Calculated properties

- Cu1 In2 Se4 (C2/m, monoclinic): r2SCAN+rVV10 bare Drude plasma energy 2.56 eV, unscreened plasma energy (minimum over polarisation directions) 0.53 eV, lowest plasmon frequency 16.31 eV, onset of interband transitions 0.56 eV, solar absorptance at zero transmittance 66 %, luminous transmittance T$_{lum}$ for a 10 nm thin film 57 %